[r²SCAN+rVV10] a 6-atom Co cluster on bare MgO(100), lowest heaped or upright form: shortest Co-Co distance within the cluster = 2.17 Å, shortest distance to a surface O atom = 1.91 Å, net Bader charge on the cluster = -0.34 e, net Hirshfeld spin moment on the cluster = 12.0 μB, adhesion energy against the free cluster frozen in this shape (positive if bound) = 4.12 eV
[r²SCAN-D4//ωB97X-D3(BJ)] the gas-phase dissociative electron attachment e⁻ + MnI(CO)3 → Mn(CO)3 + I⁻ (remark: not checked against measurements; the double hybrid and the other functionals disagree; a ground state's spin is unsure): thermochemical threshold energy at 0 K = 0.10 eV
[HSE06 hybrid DFT] InGaZnO4 in P2/m, Au on Ga's site, with its cations ordered, net spin 1 μB at charge +1 and 0 μB at charge 0 (remark: such values missed their lab check): emission width at 0 K (electron capture at charge +1) = 0.45 eV
[r²SCAN+rVV10] pristine Ru(0001), reaction Si(OH)(OtBu)3 → Si(OH)(OtBu)2* + OtBu* (Si(OH)(OtBu)3 = tris(tert-butoxy)(hydroxy)silane), 1.01 nm² supercell (remark: crowded by its periodic images): Si-O distance at the transition state (a bond that the reaction breaks) = 2.06 Å, lower bound on the transition state's imaginary frequency = 80 cm-1